First-principles data

When BiIn3Se6 (Pm) is calculated with rVV10, the lowest optical-branch frequency at the BZ center (negative for an imaginary mode) is 30.25 cm⁻¹.

We ran DFT-HSE06 on Sc2PN (P4/mmm) (pressurized to 4.5 GPa) and found that its lowest optical-branch frequency at the BZ center (negative for an imaginary mode) is -184.9 cm⁻¹.